Simulation summary

Ni$_6$Sc$_2$O$_9$ (P-31m, no. 162) by HSE06 -> calculated bandgap energy 5.04 eV
Y2O2(CO3) (C2/c) by r²SCAN -> calculated bandgap energy 5.03 eV
ordered Li$_3$Ga$_{0.5}$Al$_{0.5}$O$_8$ (C2/m, no. 12) by r²SCAN -> calculated bandgap energy 0.00 eV
KAgSc$_2$V$_4$O$_{14}$ (P2, no. 3) by HSE06 -> calculated bandgap energy 3.60 eV